compound & space group & functional & remark & ΔH$_{mix}$ relative to Ca$_{3}$MgO$_{4}$ (Cmmm) and Sr$_{3}$MgO$_{4}$ (Cmmm) [meV atom⁻¹] \\
\hline
SrCa$_{2}$MgO$_{4}$ & Cmmm, No. 65 & RPA@r²SCAN & doubtful: the cell and its end members may not have kept one structure & -4.500 \\